Simulation summary

CuCo5 [#6]; PBEsol+DMFT; maximum PM-phase persistent d-shell moment: 0.957 μB; largest instantaneous d-electron local moment: 1.645 μB; quasiparticle mass renormalisation: 2.396
CrTlC2O6 [#148]; PBEsol+DMFT; maximum PM-phase persistent d-shell moment: 2.949 μB; largest instantaneous d-electron local moment: 3.087 μB
Ti3In2 [R-3m], (0001) surface, 14.6 Å film; PBEsol+DMFT; maximum PM-phase persistent d-shell moment: 0.502 μB; largest instantaneous d-electron local moment: 1.775 μB; quasiparticle mass renormalisation: 1.394
Al4RhIr [#12]; PBEsol+DMFT; maximum PM-phase persistent d-shell moment: 0.021 μB; largest instantaneous d-electron local moment: 1.137 μB; quasiparticle mass renormalisation: 1.020